1. Ca4Hf3Ta2N10 (space group C2/m), (10-1) surface: r2SCAN surface energy 1.0 J/m²
2. CaNaO4Sb (space group Pbcn, #60), (001)-oriented surface: r2SCAN surface energy 1.0 J/m²